Computed values

In3BiTe4 (Pmmn), Mg substituting for In (site 2 of 2), 1 in 12
functional: HISS
DOS near E_F (about ±0.4 eV): 0.354 states/eV per atom

MnBaAs2O8 (C2/m), (1 1 0) slab, 8.9 Å film
functional: r2SCAN
remark: not the ground state
largest local magnetic moment (spin contribution): 2.252 μB

AlZn2NO2 (Cmc21), (1 0 0) slab, 14.2 Å film
functional: r2SCAN
electron affinity: 3.41 eV

HgCd2STe2 (I-4m2)
functional: PET-OMat-S (machine-learned potential)
B_0: 38 GPa